Calculated properties

Formula	Space group	Case	Method	Remark	Result	experimental value
ZnCo₂Zr	#123	neutral zirconium antisite on the zinc site (Zr_Zn), supercell size: 32 atoms	r2SCAN meta-GGA	-	mean outward shift of the defect site's first shell of neighbours 0.067 Å; largest shift of a host atom 0.136 Å	-
Pb2Cd6Se4TeS3	Fmm2	-	PET-OMat-S (machine-learned potential)	-	highest zone-centre vibration of the computed cell 245.5 cm⁻¹	-
Ag₅Pd	#65	cobalt-on-palladium substitution (Co_Pd), on 1 of 6 sublattice sites	DFT (PBEsol)	doubtful	substitution energy 1.73 eV	-
stannite Cu2CdGeSe4	I-42m	Sn substituting for Se, 1 in 16	PBEsol+D3(BJ)	doubtful: it includes the strain energy of another functional's geometry	substitution energy 1.84 eV	-
CrMoW₂C₄	#189	-	PET-OMat-S (machine-learned potential)	-	formation energy -0.02 eV per atom	-
BiMnAsO₅	#2	aluminum-on-manganese substitution (Al_Mn), on 1 of 4 sublattice sites	HSE06 hybrid DFT	doubtful	calculated widest gap near the Fermi level 2.579 eV; net spin moment of the cell 4.003 μB	-
Ni₄BaO₈	#166	-	PBEsol+SOC	-	density of states within about 0.4 eV of the Fermi level 0.607 states/eV per atom; largest spin moment on one atom 1.068 μB; largest orbital moment on one atom, in size 0.081 μB	-
(100) RhLaAsF surface	#129	12.0 Å slab	AM05	-	work function 3.38 eV	-
Bi8Te3	C2/m	In substituting for Bi (site 4 of 4), 1 in 24	rVV10	doubtful	substitution energy 0.63 eV	-
ThRh2B2C	I4/mmm	(100) surface, 5.8 Å film	r2SCAN+SOC	-	work function 4.12 eV	-
PNO	#145	carbon-on-nitrogen substitution (C_N), C doping level: 11.1%	HSE06 hybrid DFT	-	lattice constant a 4.778 Å; lattice constant c 5.245 Å; mean distance from the doped site to its 2 nearest neighbours 1.675 Å; change in volume per atom 1.296 %	-
Au2Cu2AlIn3Te8	C2	-	r2SCAN meta-GGA	-	electron effective mass 0.04 electron masses	-
SnTe	Pnma	-	rev-vdW-DF2	-	lattice constant a 12.31 Å; lattice constant b 4.498 Å; lattice constant c 4.638 Å; density 6.373 g/cm³; mean distance to the nearest neighbour 2.973 Å; mean distance from Sn to its 3 nearest neighbours 3.022 Å	SnTe (cubic, Fm-3m): density 6.45 g/cm³
Al₂Ca₂Se₅	#164	phosphorus-on-selenium substitution (P_Se) (6-fold site), on 1 of 20 sublattice sites	PBEsol+D3(BJ)	doubtful: the moment doesn't fit the electron count, so bands are partly filled on this k-mesh	net spin moment of the cell 0.555 μB; largest spin moment on one atom 0.118 μB	-
AgRh₃Ba₈	#166	neutral silver antisite on the rhodium site (Ag_Rh), supercell size: 24 atoms	r2SCAN+SOC	-	density of states within about 0.4 eV of the Fermi level 0.631 states/eV per atom	-
Sc₉Mg₃O₂	#164	calcium-on-magnesium substitution (Ca_Mg) (site 2 of 2), on 1 of 6 sublattice sites	r2SCAN meta-GGA	-	lattice constant a 6.448 Å; lattice constant c 7.941 Å; mean distance from the doped site to its 12 nearest neighbours 3.281 Å; change in volume per atom 2.869 %	-